First-principles data

DFT-PBE gives BaSrTi₂O₆ (P4/mmm, #123) an average volume per atom of 12.6 Å³ per atom.